Task: estimate the DFT (PBEsol) result for AuInS₂ (R-3m).
Answer: second-order elastic constant C33 246.9 GPa, second-order elastic constant C44 5.93 GPa and Poisson's ratio (Voigt–Reuss–Hill average) 0.395

Task: estimate the vdW-DF3-opt1 result for ordered CdS₀.₇₅Te₀.₁₂₅Se₀.₁₂₅ (Pm).
Answer: theoretical bandgap energy 0.7 eV

Q: What does r²SCANh give for SiBr₃ (R-3) (at 2 gigapascals)?
A: The theoretical lowest direct band-gap energy E_dir is 5.332 eV.

Q: What does vdW-DF3-opt1 give for AgHgBiF₆ (P3)?
A: The theoretical lowest direct band-gap energy E_dir is 1.795 eV.

Task: estimate the PET-OMAD-S (machine-learned potential) result for NbTi₃C₂N₂ (I4/mmm).
Answer: second-order elastic constant C44 134.9 GPa, Poisson's ratio (Voigt–Reuss–Hill average) 0.228, polycrystalline longitudinal sound velocity 8.825 km/s, transverse acoustic velocity vT in polycrystalline form 5.236 km/s and elastic Debye temperature θD 803.6 K

Task: estimate the HISS+SOC result for LaAgAl6 (P4/mmm).
Answer: theoretical bandgap energy 0.0 eV

Q: What does hybrid DFT (HSE06) give for Ta₂VSi₂C₅ (P3m1)?
A: The E_form is 0.0 eV/atom.

Task: estimate the DFT (r2SCAN) result for Ba₂ZrPbO₆ (Fm-3m) ([111] axis strained uniaxially by +0.5%) (remark: without LO-TO splitting).
Answer: highest optical phonon frequency at Γ 747 1/cm

Task: estimate the DFT (r2SCAN) result for half-Heusler ScPdSb (F-43m).
Answer: V/N 21 A^3/atom

Q: What does rVV10 give for ordered Zr₀.₅Ti₀.₅SeTe (P2/m)?
A: The incompressibility is 33 GPa.

Task: estimate the DFT (r2SCAN) result for TaW₄Ti (Cmm2).
Answer: theoretical bandgap energy 0.0 eV

Task: estimate the DFT (r2SCAN) result for θ-MnN (I4/mmm) (+3% uniaxial strain along [110]) (remark: doubtful).
Answer: strain energy 5.025 meV per atom

Task: estimate the PBEsol+SOC result for AgTaCl₆ (R-3) (biaxially strained by +1.5% in the (0001) plane, cell otherwise fixed).
Answer: theoretical lowest direct band-gap energy E_dir 1.998 eV

Task: estimate the hybrid DFT (HSE06) result for Cs₂PdF₃Cl (Amm2).
Answer: theoretical lowest direct band-gap energy E_dir 3.963 eV

Task: estimate the hybrid DFT (HSE06) result for ordered Mg₀.₅Cd₀.₅O (Pmmn).
Answer: theoretical lowest direct band-gap energy E_dir 3.095 eV and orientationally averaged effective hole mass (harmonic average) 1.194 m_0

Q: What does r²SCAN+SOC give for Y₃AgAl₃Si₂ (P-62m) (remark: doubtful)?
A: The density of electronic states g(E) within roughly 0.2 eV on either side of the Fermi level is 0.468 states/eV per atom.

Task: estimate the B3PW91 result for ordered Mg₀.₂₅Hg₀.₇₅S₀.₅Te₀.₅ (R3m) ((0001) in-plane biaxial strain of -1%).
Answer: theoretical bandgap energy 0.2 eV

Task: estimate the DFT (PBEsol) result for Ga₄BAs₅ (I-4m2).
Answer: incompressibility 78 GPa

Task: estimate the MACE-MPA-0 (machine-learned potential) result for NbAu₂ (I4/mmm) (remark: without LO-TO splitting).
Answer: highest optical phonon frequency at Γ 188 1/cm

Q: What does hybrid DFT (HSE06) give for Mg3Sc2Fe (P4/mmm)?
A: The theoretical bandgap energy is 0.0 eV.

Task: estimate the DFT (LDA) result for HgZn2S3 (R3m).
Answer: V/N 21 A^3/atom

Q: What does DFT (PBEsol) give for CdCoCu4O6 (Pmm2) (remark: not the ground state)?
A: The polycrystalline longitudinal sound velocity is 4.339 km/s, the transverse acoustic velocity vT in polycrystalline form is 2.069 km/s and the elastic Debye temperature θD is 313.1 K.

Q: What does DFT (LDA) give for Ti₃Ir (Cmcm)?
A: The E_form is -0.6 eV/atom.

Q: What does AM05 give for RbCs₂As (Fm-3m)?
A: The GH is 3.35 GPa, the Young's modulus E in the Hill approximation is 9.08 GPa, the second-order elastic constant C11 is 10.99 GPa, the second-order elastic constant C12 is 10.26 GPa and the second-order elastic constant C44 is 9.46 GPa.